Simulation summary

monolayer MoSe2 on Re(0001)
functional: r2SCAN+rVV10
work of adhesion W_adh for rigid separation: 1.37 J m⁻²
equilibrium interlayer distance deq: 2.52 Å
WF of the contact: 5.06 eV
shift of the vacuum level caused by the 2D overlayer: -0.628 eV

MoSeS on MoTeS
functional: r2SCAN+rVV10 with HSE06 band edges
CBO (MoSeS − MoTeS): 0.371 eV